Calculated properties

Compound, Symmetry, Case, Theory, Remark, Result
gas-phase abstraction Ir(EtCp)(CO)2 + O → Ir(cyclo[C(CHCH3)CHCHCHCH])(CO)2 + OH, -, -, transition-state theory with Eckart tunneling on ωB97M-V//ωB97X-D3(BJ), "not checked against measurements; overstated, as the saddle lies below the reactants", log₁₀ of the second-order rate constant (cm³ molecule⁻¹ s⁻¹) in the infinite-pressure limit at 100 °C -9.5; log₁₀ of the second-order rate constant (cm³ molecule⁻¹ s⁻¹) in the infinite-pressure limit at 200 °C -9.9; log₁₀ of the second-order rate constant (cm³ molecule⁻¹ s⁻¹) in the infinite-pressure limit at 300 °C -10.2; log₁₀ of the second-order rate constant (cm³ molecule⁻¹ s⁻¹) in the infinite-pressure limit at 400 °C -10.5
gaseous SiH(SH), -, name: hydrido(sulfanyl)silicon, binary-encounter-Bethe (BEB) theory on G0W0 levels//ωB97X-D3(BJ), not checked against measurements, electron kinetic energy at the ionisation cross-section peak (E_peak) 56 eV
hydroxyl-covered (0001) face of alpha-Al2O3 with 15.3 bridged OH groups/nm², -, "band of the rock of CH3 bonded to N (mixed with the antisymmetric deformation of CH3 bonded to N; the highest in wavenumber of 3 such; one mode per cell) at the reacting site before the step O-H* + O-SiMe2(NMe2)* → (O)2SiMe2* + HNMe2 (earlier: SiMe2(NMe2)2 binds at O-H and loses NMe2 as HNMe2), 1.4 nm² cell", r2SCAN+rVV10, -, relative weight of the specified vibration in the band 62 %
amorphous In-Ga-Zn oxide (In:Ga:Zn = 4:2:3), -, O vacancy holding two H (charge 0), r²SCAN, not checked against measurements; a learned potential made the glass; with the core hole its sign may differ, "mean of 6 per-site averages of the initial-state O 1s XPS binding energy shift for oxygen within 4 Å of the defect, with respect to the same atoms in its absence 0.00 eV; minimum over 6 defect sites of the mean initial-state O 1s core-level binding-energy shift of O atoms within 4 Å of the defect, relative to the same atoms without the defect -0.15 eV; initial-state O 1s core-level shift (CLS) in binding energy, averaged over O within a 4 Å radius of the defect versus the same atoms in the pristine host, highest among 6 defect sites 0.08 eV; site-to-site 1σ variation in the initial-state O 1s CLS for 6 sites, each an average over O within 4 Å of the defect, relative to the same atoms without the defect 0.09 eV"
wurtzite AlN, P63mc, "C on Al's site, net spin 1 μB at charge +2 and 0 μB at charge +1", r²SCAN, one vibration describes it poorly; one charge would lose its carrier to a band; such values missed their lab check, "accepting-mode phonon energy ħΩ for charge state +2, along the +2/+1 configuration coordinate 51 meV; mean number of phonons emitted (Huang–Rhys factor) on relaxing in charge state +1 from the charge +2 geometry 17; accepting-mode phonon energy ħΩ for charge state +1, along the +2/+1 configuration coordinate 72 meV; emission FWHM at 0 K for electron capture in charge state +2 0.42 eV"
homogeneous gas-phase protolytic reaction between Ga(CH3)3 and CH3CH2OH producing Ga(CH3CH2O)(CH3)2 and CH4, -, -, PW6B95-D3(BJ)//ωB97X-D3(BJ), the same calculation in ωB97M-V missed its lab check on activation energies, 298 K activation enthalpy for the singlet channel measured from the separated-reactant asymptote 32.1 kJ/mol
"bare Si0.5Ge0.5(100), with buckled dimers (p(2×2))", -, "O atom (bonded to H and O) of intact adsorbed H2O2, coverage 0.82 per nm²", r2SCAN on r2SCAN+rVV10 geometries, "one random arrangement of the alloy; at best metastable, as a reacted form is lower; less sure, as electrons probably drifted into a level that the hole pulls down", Bader charge of O with the core hole (hole charge included) -0.50 e; Bader electrons gained by the adsorbate upon core-hole creation (overestimates the charge transfer) 0.83
gaseous RuH2F2, -, name: difluorodihydridoruthenium, G0W0@ωB97X-D3(BJ)//ωB97X-D3(BJ), not checked against measurements, "binding energy of occupied level 7 counted down from the HOMO, degenerate levels counted once 14.5 eV; binding energy of occupied level 8 counted down from the HOMO, degenerate levels counted once 14.6 eV; binding energy of occupied level 9 counted down from the HOMO, degenerate levels counted once 15.0 eV; binding energy of occupied level 10 counted down from the HOMO, degenerate levels counted once 15.0 eV; binding energy of occupied level 11 counted down from the HOMO, degenerate levels counted once 16.2 eV; binding energy of occupied level 12 counted down from the HOMO, degenerate levels counted once 16.7 eV"
ordered Hf0.5Zr0.5O2, Pc, "Y-for-Zr substitution paired with H at an interstitial site (Y_Zr–H_i), polar orthorhombic phase, Hf and Zr in alternate (001) planes, charge +1, spin 1/2, about C1 symmetry, nucleus: Hf with 7 O at 2.05 to 2.22 Å, 2.15 Å from the atom with the most spin", r2SCAN on HSE06 geometries, "a lower, rearranged state exists", ∫(ρ↑ − ρ↓) dV over the atom's Voronoi cell -0.017 electrons
hexagonal wurtzite Al0.67Sc0.33N with a cation-site Si fraction of 8.33% and an anion-site C fraction of 8.33%, -, "stress-free, one quasi-random Al28Sc16Si4C4N44 cell, uniform polarization reversal through the layered hexagonal structure", DFT-LDA, the same calculation in r2SCAN+rVV10 missed its lab check; real films switch at far lower fields, "forward-switching intrinsic Ec, from the steepest gradient of the energy–polarization path 11.4 MV/cm; Ec (intrinsic, max. path slope, backward) 10.5 MV/cm"
*Pt(CH2CHCH2) + *O → *Pt(CH2CHCH) + *OH on Pt(111), -, -, RPBE//rev-vdW-DF2, -, activation energy relative to the separately adsorbed reactants 1.45 eV
gaseous TiHF2, -, name: difluorohydridotitanium, G0W0@ωB97X-D3(BJ)//ωB97X-D3(BJ), not checked against measurements, "binding energy of occupied level 7 counted down from the HOMO, degenerate levels counted once 16.2 eV; binding energy of occupied level 8 counted down from the HOMO, degenerate levels counted once 35.9 eV"
wurtzite ZnO, P63mc, "Ag on Zn's site next to Si on Zn's site, charge +2, spin 1/2, about C1 symmetry, nucleus: Si with 4 O at 1.63 to 1.67 Å, part of the defect, 3.59 Å from the atom with the most spin", PBEsol on HSE06 geometries, -, ∫(ρ↑ − ρ↓) dV over the atom's Voronoi cell 0.000 electrons
4H-SiC, P6_3mc, "P-for-Si substitution paired with a S-for-C substitution (P_Si–S_C), in its lowest form at each charge", HSE, the pair may not be bound; not checked against measurements, "lowest principal value of the defect elastic dipole, q = +3, Fermi energy at the valence-band maximum (expansion positive) 2.0 eV; elastic dipole P_mid (intermediate eigenvalue, positive for outward expansion of the crystal), charge +3, EF = VBM 15.0 eV; highest principal component of the elastic dipole tensor, P_max (charge state +3, Fermi level at the valence band maximum, positive for expansion of the host) 16.4 eV"
ZnGaInO4, P2/m, "Si-for-Ga substitution paired with Zn on the Ga site (Si_Ga–Zn_Ga), with its cations ordered, net spin 1 μB at charge +1 and 0 μB at charge 0", HISS, "the carrier changes its orbital on the way; such barriers missed their lab check, and real ones can be far lower", "classical electron-capture energy barrier from the crossing of the configuration-coordinate curves, initial charge +1 0.60 eV; Marcus barrier for electron capture in charge state +1 0.81 eV; Marcus activation energy for hole capture by the defect in charge state 0 0.03 eV"
zinc-blende InP, -, "interstitial Hf diffusion, path: the lowest for long-range travel, charge +2", r²SCAN, -, migration barrier 1.32 eV
c-BN, -, "Mg-for-B substitution (Mg_B), charge +1, spin 1, about C3v symmetry, nucleus: B with 4 N at 1.53 to 1.57 Å, 1.53 Å from the atom with the most spin, mean of 6 alike", HSE, probably depends on the cell's size, CQ(¹¹B) -0.30 MHz; asymmetry parameter η 0.74; ∫(ρ↑ − ρ↓) dV over the atom's Voronoi cell -0.002 electrons; s-orbital spin population in the atom's PAW sphere -0.003 electrons; PAW-sphere p spin population of the atom -0.003 electrons
SiO2 on (001) silicon (model 3), -, "Si dangling bond (backed by three Si, a centre of the Pb family) with added SH (charge 0; 0.3 Å into the amorphous SiO2 from the interface; nearest its centre are S at 0.8 Å, H at 1.2 Å and Si at 1.5 Å) in a stack", PBEsol on HSE06 geometries, atoms' shifts narrowly missed their lab check; one small model of the interface, "defect-induced ΔEB(O 1s) (initial state, one atom 3.6 Å from the defect center, lower of 2 distinct values there) -0.09 eV; defect-induced O 1s core-level binding energy shift (initial-state approximation, single atom at 3.6 Å from the defect centre, higher-valued of 2 groups there) -0.03 eV; defect-induced ΔEB(O 1s) (initial state, one atom 3.8 Å from the defect center, lower of 2 distinct values there) -0.01 eV; defect-induced O 1s core-level binding energy shift (initial-state approximation, single atom at 3.8 Å from the defect centre, higher-valued of 2 groups there) 0.06 eV; defect-induced O 1s core-level binding-energy shift without final-state effects, for an individual atom 3.9 Å from the defect centre 0.00 eV; defect-induced Si 2p core-level binding-energy shift without final-state effects, for an individual atom 4.0 Å from the defect centre -0.01 eV"
a-HfOF2, -, "ligand transfer F* + Sn(acac)2 → acac* + SnF(acac), which hands acac to a top Hf atom (originally bonded to 6 F), 1.39 nm² cell", ωB97M-V//r2SCAN+rVV10, r2SCAN+rVV10 missed its lab check on barriers; a lower path may exist; one site of one small amorphous model, reaction barrier with respect to the adsorbed reactant 0.20 eV; ΔETS (relative to the separated reactants) -1.23 eV; reverse activation energy from the adsorbed products 0.63 eV
an NbOI2-type monolayer of NbOCl2, -, "at -2% biaxial strain, relaxed from a polar start", r²SCAN, not checked against measurements, calculated bandgap 1.03 eV
gaseous IrCp(NMe3), -, name: (cyclopentadienyl)(trimethylamine)iridium, G0W0@ωB97X-D3(BJ)//ωB97X-D3(BJ), not checked against measurements, "binding energy of occupied level 13 counted down from the HOMO, degenerate levels counted once 13.2 eV; binding energy of occupied level 14 counted down from the HOMO, degenerate levels counted once 13.4 eV; binding energy of occupied level 15 counted down from the HOMO, degenerate levels counted once 13.8 eV; binding energy of occupied level 16 counted down from the HOMO, degenerate levels counted once 14.7 eV; binding energy of occupied level 17 counted down from the HOMO, degenerate levels counted once 16.6 eV; binding energy of occupied level 18 counted down from the HOMO, degenerate levels counted once 17.0 eV"
amorphous In-Zn oxide (In:Zn = 2:1), -, "In atom (bonded to 5 O; to 6 O without the defect; 2.92 Å from the defect) at interstitial H (charge -1; as a hydroxyl; nearest metals Zn at 2.5 Å, In at 2.6 Å, In at 2.6 Å, Zn at 2.7 Å and In at 2.9 Å)", LAK on r2SCAN geometries, "such values missed their lab check, which had only other elements; a learned potential made the glass; it may ionize in a larger cell; metals trap two of the electrons, and in HSE06 such forms are almost never as stable as charge +1; includes a lasting rearrangement of the glass", ¹¹⁵In nuclear quadrupole coupling constant (C_Q) 268 MHz
otherwise bare Ge(001)-2×1 with one P atom paired with the first atom in its dimer, -, "reaction Cl* + H* → HCl(g) (recombinative desorption) at neighbouring atoms of two dimers in one row (Ge-Cl and Ge-H), 2.56 nm² cell", HSE06-D3(BJ)//r2SCAN+rVV10, not checked against measurements; its electronic state is in doubt, E_rxn to fully separated products 2.11 eV; desorption energy of the gaseous product 0.29 eV
OsHfGe, P-62m, -, r²SCAN, the lattice has imaginary phonons at 295 K in one or more functionals, lattice parameter a 6.6887 Å; lattice constant c 3.7837 Å